Calculated properties

Within HSE06 hybrid DFT, Sc3O4F (space group Pnma, orthorhombic) is found to have a calculated least direct gap of 6.52 eV.
Within DFT-LDA, WLuN3 (space group C2/c, monoclinic) is found to have a bulk modulus of 79 GPa.
Silver-site cadmium (CdAg) in 3R-ScAgO2 was studied in derived from HSE06, and from the study of a defect (r2SCAN, against HSE06's band edges), where its formation energy of the ionised donor at the conduction-band bottom equals 3.27 eV.
HfLu3K3RbO7N (space group Pmn2_1, orthorhombic) was studied in r2SCAN meta-GGA, where its density equals 6.98 g/cm³, its energy above competing phases equals 29 meV/atom and its cohesive energy equals 5.71 eV/atom.
Within r2SCAN+rVV10, Y2CTe (space group R-3m, rhombohedral) is found to have a volume of 22.2 Å³/atom.
Within r2SCAN meta-GGA, MoN (space group P63/mmc) is found to have a formation energy of -0.50 eV/atom. In experiments on MoN (phase not stated), the formation enthalpy is -17 kcal/mol.
Within r2SCAN meta-GGA, TaSiAs (space group P4/nmm) is found to have a shear modulus of 109 GPa and a Young's modulus of 269 GPa.
Within r2SCAN+rVV10, InBiLu2S6 (space group C2/m, monoclinic) is found to have a magnetic moment of 0.00 μB/atom.
Al16Y6Gd6Si3O48 (space group R3, rhombohedral) was studied in HSE06 hybrid DFT, where its calculated least direct gap equals 5.41 eV.
Ru3Th (space group Pmma, orthorhombic) was studied in r2SCAN meta-GGA, where its bulk modulus equals 156 GPa.
Within HSE06 hybrid DFT, MgSi2O5 (space group Pbcn, orthorhombic) is found to have a calculated least direct gap of 6.45 eV.
Pt2NiO6 (space group Pnnm, orthorhombic) (no spin) was studied in r2SCAN meta-GGA, where its volume equals 10.0 Å³/atom.
Within HSE06 hybrid DFT, ordered Mg0.8Zn0.2O (space group Cmc2_1, orthorhombic) is found to have a volume of 11.8 Å³/atom.
Within DD-RSH-CAM with spin-orbit coupling, LaSi2N3Cl2 (space group R32, rhombohedral) is found to have a calculated band gap of 5.21 eV.
Within r2SCAN meta-GGA, NaLuCl4 (space group Pbcn) is found to have a volume of 27.9 Å³/atom.
The (023) surface of CO4SF2 (space group Cmm2, orthorhombic) was studied in r2SCAN+rVV10, where its surface energy equals 0.13 J/m2.
Pt3Ni2 (space group I4/mmm, tetragonal) was studied in r2SCAN meta-GGA, where its largest atomic moment equals 1.02 μB, its magnetisation equals 0.51 T, its size of the spin polarisation at Fermi level equals 59 % and its lead of parallel spins over the best other order equals 13 meV per magnetic atom.
In10CdGeTe12Se6 (space group P1, triclinic) was studied in HSE06 hybrid DFT, where its calculated band gap equals 1.14 eV.
Within r2SCAN+rVV10, the (11-23) surface of Hg2Ag2Zr15Sb (space group R-3c, rhombohedral) is found to have a surface energy of 2.07 J/m2.
rhombohedral CuLaO3 was studied in r2SCAN+U, where its shear modulus equals 71 GPa and its Young's modulus equals 187 GPa.
Within r2SCAN+U, W2SiO6 (space group Pnma, orthorhombic) is found to have a largest atomic moment of 0.76 μB, a magnetisation of 0.00 T and a lead of parallel spins over the best other order of -125 meV per magnetic atom.
CeTlSe2 (space group R-3m, rhombohedral) was studied in r2SCAN meta-GGA (remark: the magnetic order is undecided), where its magnetic moment equals 0.00 μB/atom.
The (100) surface of rock-salt ScS was studied in r2SCAN+rVV10, where its work function equals 2.78 eV.
UReB4 (space group P-3m1) was studied in r2SCAN meta-GGA (remark: the magnetic order is undecided), where its largest atomic moment equals 1.06 μB, its magnetisation equals 0.00 T, its size of the spin polarisation at Fermi level equals 0.00 % and its lead of parallel spins over the best other order equals -0.9 meV per magnetic atom.
Rb2NO2Br (space group Amm2, orthorhombic) was studied in HSE06+D3, where its magnetic moment equals 0.00 μB/atom.
Within r2SCAN meta-GGA, the (001) surface of W3Al2N6 (space group Cmcm, orthorhombic) is found to have a work function of 4.09 eV.
AlIn2As3 (space group Cc, monoclinic) was studied in r2SCAN+rVV10, where its calculated least direct gap equals 0.92 eV.
Bi3YS6 (space group R-3m, rhombohedral) was studied in r2SCAN+rVV10, where its volume equals 26.0 Å³/atom.
Within r2SCAN meta-GGA, Mo4C3 (space group P6_3/mmc, hexagonal) (no spin) is found to have a density of 8.85 g/cm³, a cohesive energy of 6.54 eV/atom and a states at Fermi level of 0.34 per eV per atom.
Within r2SCAN+U, V2MgO6 (space group C2/c, monoclinic) is found to have a magnetic moment of 0.00 μB/atom.
NbNiO4 (space group C2/m, monoclinic) was studied in r2SCAN meta-GGA, where its formation energy equals -2.08 eV/atom.
Within rev-vdW-DF2, Sn5BiSe6 (space group P-1, triclinic) is found to have a calculated band gap of 0.00 eV.